Simulation summary

| compound | symmetry | system | functional | remark | energy relative to the R-3m order with 100% unlike pairs [meV/atom] |
|---|---|---|---|---|---|
| FeCu2Al4 | R3m | R3m ordering, 50% unlike pairs | DFT (PBEsol) | - | 49.58 |
| Ni5CuSb2 | R3m | R3m ordering, 25% unlike pairs | optPBE-vdW | doubtful: it includes the strain energy of another functional's geometry | 68.63 |